amorphous InGaZnO_x (In/Ga/Zn molar ratio 1/2/1), O atom (bonded to 2 Ga and 1 Zn; 3.45 Å from the defect) at an O vacancy (charge +2; the missing O was bonded to 1 In, 1 Ga and 2 Zn; nearest metals Ga at 2.5 Å, In at 2.6 Å, Zn at 2.6 Å, Zn at 3.4 Å and Ga at 3.5 Å)
functional: LAK on r2SCAN geometries
remark: such values missed their lab check; a learned potential made the glass
nuclear quadrupole coupling constant C_Q of ¹⁷O: 4.68 MHz

N_O point defect close to the interface of amorphous SiO$_2$ on amorphous InGaZnO$_4$, 6.3 Å from interface 2 on the amorphous InGaZnO$_4$ side
functional: DFT-HSE06
remark: one site in one model; shallow levels aren't counted; includes a wider rearrangement of the stack; a more oxidized form may be more stable; its depth differs with its charge
preferred charge state for a Fermi level at the valence band top of amorphous InGaZnO$_4$: 5 e
q(E$_F$ = E$_{CBM}$), a-InGaZnO$_4$: -1 e

ferroelectric o-phase (Pca21) Hf$_{0.5}$Zr$_{0.5}$O$_2$ (001) layer between two grounded N-terminated TiN (111) contacts, 8 cation planes thick, ordered alloy, rock-salt TiN strained to fit the film, abrupt single-domain model, polarization counted from cubic fluorite, with 1/2 O added for each outermost cation at its top interface, at the top electrode
functional: r2SCAN+rVV10
remark: this method missed its lab check; an electrode reconstructed; includes any change in the interface's bonding
change in electron Schottky barrier height on polarization reversal (P away from minus toward the electrode): 0.52 eV
effective charge-screening length l$_{eff}$: 0.036 Å

Ni$_2$Si (dinickel silicide) [Pnma, orthorhombic], migration of the He interstitial, parallel to [010], where diffusion is fastest
functional: RPBE + harmonic transition-state theory on rescaled r2SCAN geometries and vibrations
remark: not checked against measurements; an unconverged hop may be higher; most of the impurity would be trapped at vacancies, so a measured diffusivity would be lower
common logarithm of the diffusion constant in m² s⁻¹ at 100 °C: -10.8
common logarithm of the diffusion constant in m² s⁻¹ at 400 °C: -8.6
common logarithm of the diffusion constant in m² s⁻¹ at 800 °C: -7.6
activation energy for diffusion from the Arrhenius slope at 400 °C: 0.37 eV
log₁₀ of the diffusivity prefactor in m²/s at 400 °C: -5.8

atomic hydrogen on Rh(111) at a preadsorbed hfac coverage of 1.3 nm⁻², 1.57 nm² cell, hfac: hexafluoroacetylacetonate
functional: optB88-vdW//rev-vdW-DF2
remark: the same calculation in rev-vdW-DF2 missed its lab check on clean surfaces
formation energy w.r.t. H$_2$ gas: -0.44 eV

amorphous InGaZnO_x (In/Ga/Zn molar ratio 1/4/1), O atom (bonded to 1 In and 2 Ga; to 2 In and 2 Ga without the defect; 2.61 Å from the defect) at an O vacancy (charge 0; the missing O was bonded to 3 Ga; nearest metals Ga at 2.2 Å, Ga at 2.3 Å, Ga at 2.3 Å, Zn at 2.8 Å and Ga at 3.1 Å)
functional: DFT-r2SCAN
remark: not checked against measurements; a learned potential made the glass; includes a lasting rearrangement of the glass; with the core hole its sign may differ
initial-state O 1s binding energy relative to the average for oxygen in the defect-free film: 0.50 eV
change in the atom's initial-state O 1s binding energy on introducing the defect: 0.05 eV

CdF$_2$(111) surface, ligand transfer F* + SiHCl(CH3)2 → Cl* + SiHF(CH3)2, which hands Cl to a top Cd atom (originally bonded to 7 F), 1.50 nm² surface cell
functional: transition-state theory on HSE06-D3(BJ)//r2SCAN+rVV10
remark: r2SCAN+rVV10 missed its lab check on barriers
log10 of the reaction rate per free site (s⁻¹) from the gas at 1 Torr and 150 °C: 3.9
log10 of the reaction rate per free site (s⁻¹) from the gas at 1 Torr and 250 °C: 3.3
log10 of the reaction rate per free site (s⁻¹) from the gas at 1 Torr and 350 °C: 3.0
log10 of the surface reaction rate constant in s⁻¹ at 150 °C, from the adsorbed state: 9.4
log10 of the surface reaction rate constant in s⁻¹ at 250 °C, from the adsorbed state: 9.9
log10 of the surface reaction rate constant in s⁻¹ at 350 °C, from the adsorbed state: 10.2

rock-salt zirconium nitride, Zr-vacancy-assisted migration of Zr-site Ag, path: the lowest for long-range travel
functional: RPBE
remark: not checked against measurements
migration energy: 3.10 eV

2H-tungsten diselenide [P6$_3$/mmc, hexagonal], Nb-N pair (Nb$_\text{W}$–N$_\text{Se}$), 2H structure, lattice parameters fixed at measured values, net charge 0
functional: DFT-r2SCAN
average Bader charge of 2 W atoms 2.4 Å from the defect center: 1.31 e
Bader charge of one Se atom 2.5 Å from the defect center: -0.57 e
average Bader charge of 2 Se atoms 2.8 Å from the defect center: -0.61 e
average Bader charge of 2 Se atoms 3.3 Å from the defect center: -0.61 e
average Bader charge of 2 W atoms 3.5 Å from the defect center: 1.09 e
average Bader charge of 2 Se atoms 3.5 Å from the defect center: -0.56 e

amorphous Ga-Zn oxide (Ga:Zn = 1:2), O atom (bonded to 1 Ga and 2 Zn at 1.80 to 1.95 Å), defect-free, quenched sample 6
functional: LAK on r2SCAN geometries
remark: such values missed their lab check; a learned potential made the glass
nuclear quadrupole coupling constant C_Q of ¹⁷O: 3.71 MHz

reaction CNH* → CN* + H* on Si-terminated IrSi(011) (axes b < a < c) precovered with 15.3 Si per nm², surface cell area 1.57 nm²
functional: rev-vdW-DF2
remark: this method missed its lab check on clean surfaces' barriers; the surface itself rearranges; the barrier may be far too high, as the path may not begin at the reactant's lowest pose; the layer is metastable
reverse barrier height, E$_b$,rev, from products at infinite separation on the surface: 1.47 eV

4H-silicon carbide, C-P pair (C$_\text{i}$–P$_\text{C}$), h configuration on the C sublattice, M(q = 0) = 1 μ_B, M(q = -1) = 0 μ_B
functional: DFT-r2SCAN
remark: this method missed its lab check
(0/-) thermodynamic transition level above the valence band edge: 1.92 eV
(0/-) thermodynamic transition level below the conduction band edge: 0.69 eV